First-principles data

compound	method	remark	excess of the least direct gap over the band gap by G0W0 from r2SCAN [eV]
M'-holmium tantalate	G0W0 from r²SCAN	4f levels left out	0.43